At the DFT-r2SCAN level, NiAs-type TiSb (P63/mmc) shows a sum of the 0 K compliance matrix elements S11 and S12 of 10.7 1/TPa, a 0 K compliance matrix element S13 of -6.55 1/TPa and a 0 K compliance matrix element S33 of 15.9 1/TPa.

According to DFT-r2SCAN, CaC2O2N2 (R3c) has a sum of the 0 K compliance matrix elements S11 and S12 of 4.63 1/TPa, a 0 K compliance matrix element S13 of -1.72 1/TPa and a 0 K compliance matrix element S33 of 14.0 1/TPa.

According to DFT-r2SCAN, stannite Cu2GeHgS4 (I-42m, No. 121) has a sum of the 0 K compliance matrix elements S11 and S12 of 12.1 1/TPa, a 0 K compliance matrix element S13 of -8.03 1/TPa and a 0 K compliance matrix element S33 of 21.3 1/TPa.

According to DFT-r2SCAN, hexagonal AgSb3Zr5 (P6_3/mcm, No. 193) has a sum of the 0 K compliance matrix elements S11 and S12 of 3.74 1/TPa, a 0 K compliance matrix element S13 of -0.97 1/TPa and a 0 K compliance matrix element S33 of 4.78 1/TPa.

According to DFT-r2SCAN, tetragonal Ag2AlBSe4 (I-4, No. 82) has a sum of the 0 K compliance matrix elements S11 and S12 of 15.6 1/TPa, a 0 K compliance matrix element S13 of -11.4 1/TPa and a 0 K compliance matrix element S33 of 29.5 1/TPa.

According to DFT-r2SCAN, 3R-AgO2Rh has a sum of the 0 K compliance matrix elements S11 and S12 of 4.18 1/TPa, a 0 K compliance matrix element S13 of -1.52 1/TPa and a 0 K compliance matrix element S33 of 4.14 1/TPa.

According to DFT-r2SCAN, La3Pt4Zn4 (Immm) has a 0 K compliance matrix element S11 of 15.0 1/TPa, a 0 K compliance matrix element S22 of 19.5 1/TPa, a 0 K compliance matrix element S33 of 9.12 1/TPa, a 0 K compliance matrix element S12 of -11.1 1/TPa, a 0 K compliance matrix element S13 of -1.86 1/TPa and a 0 K compliance matrix element S23 of -3.85 1/TPa.

According to DFT-r2SCAN, CGaTi2 MAX phase (P6_3/mmc, No. 194) has a sum of the 0 K compliance matrix elements S11 and S12 of 2.78 1/TPa, a 0 K compliance matrix element S13 of -0.65 1/TPa and a 0 K compliance matrix element S33 of 3.83 1/TPa.

At the DFT-r2SCAN level, orthorhombic HfO4Zr (Cmmm, No. 65) shows a 0 K compliance matrix element S11 of 2.58 1/TPa, a 0 K compliance matrix element S22 of 2.62 1/TPa, a 0 K compliance matrix element S33 of 2.67 1/TPa, a 0 K compliance matrix element S12 of 0.17 1/TPa, a 0 K compliance matrix element S13 of -0.88 1/TPa and a 0 K compliance matrix element S23 of -0.87 1/TPa.

At the DFT-r2SCAN level, rhombohedral Al4As4SeZn (R3m, No. 160) shows a sum of the 0 K compliance matrix elements S11 and S12 of 6.17 1/TPa, a 0 K compliance matrix element S13 of -1.54 1/TPa and a 0 K compliance matrix element S33 of 7.68 1/TPa.

According to DFT-r2SCAN, SrIr2P2 (P3221) has a sum of the 0 K compliance matrix elements S11 and S12 of 4.18 1/TPa, a 0 K compliance matrix element S13 of -1.61 1/TPa and a 0 K compliance matrix element S33 of 5.22 1/TPa.

At the DFT-r2SCAN level, Co2Al5 (P63/mmc) shows a sum of the 0 K compliance matrix elements S11 and S12 of 3.37 1/TPa, a 0 K compliance matrix element S13 of -0.84 1/TPa and a 0 K compliance matrix element S33 of 4.01 1/TPa.